Computed values

crystal  symmetry  functional  result
PdH2S4O14  P21/c  r²SCAN+rVV10  V/N 12.0 Å³/atom
BiInO4  Cmmm  DFT-r2SCAN  V/N 13.4 Å³/atom
tetragonal CrRhIr₆ intermetallic  #123  DFT-r2SCAN  Cr-site μ_spin magnitude (incl. SOC) 2.32 μB
Zn7Ga3  C2/m  DFT-r2SCAN  Zn 3d projected DOS at the Fermi level (states/eV per Zn atom) 0.008; Ga 4s projected DOS at the Fermi level (states/eV per Ga atom) 0.058; Ga 4p projected DOS at the Fermi level (states/eV per Ga atom) 0.33